DFT results

compound  space group  theory  optical dielectric constant (real part, 633 nm)  imaginary part of the dielectric function at 633 nm
Sc2IrPt  Fm-3m  DFT-r2SCAN  -8.0  7.4
hexagonal TiW2AlC2  P63/mmc, #194  DFT-r2SCAN  7.9  19
rhombohedral InSnO2  R-3m, #166  DFT-r2SCAN  -4.7  1.4
tetragonal La4Y3  I4/mmm, #139  DFT-r2SCAN  -5.4  21
tetragonal Ca5Pd4Au  P4/mmm, #123  DFT-r2SCAN  -9.9  6.5
tetragonal ordered Mg0.25Zn0.75Ag  P4/mmm, #123  DFT-r2SCAN  -9.9  4.1
monoclinic LaRhSi  P21/c, #14  DFT-r2SCAN  7.3  21
cubic ScTiAl4  F-43m, #216  DFT-r2SCAN  1.3  33
tetragonal Ca2RhSn8  P4/mmm, #123  DFT-r2SCAN  -21  28
Hf4GeC3  P63/mmc  DFT-r2SCAN  0.79  17
trigonal La2Au4GeBi  P-3m1, #164  DFT-r2SCAN  -3.5  18
orthorhombic Zr2Zn3Ga3  Pmmm, #47  DFT-r2SCAN  14  18
orthorhombic CaAg6In6  Immm, #71  DFT-r2SCAN  -19  23
YMg2Al6  P6/mmm  DFT-r2SCAN  -13  35
CuZn6Ga  P4/mmm  DFT-r2SCAN  -33  8.5
orthorhombic Ca3RhAg2  Cmmm, #65  DFT-r2SCAN  -11  9.3